formula  method  remark  result
non-crystalline Se-Te-Ge (33 at.% Te and 28 at.% Ge, balance Se)  r²SCAN+rVV10  a learned potential made the glass  ρ 4.730 g cm⁻³; E 17.7 GPa; mean coordination number 2.59; average nearest-neighbor bond length 2.506 Å; formation energy -0.0865 eV/atom
amorphous Sb11Ge10Se79  r²SCAN with HSE06's shift  a learned potential made the glass  real part of the refractive index at 1550 nm 2.767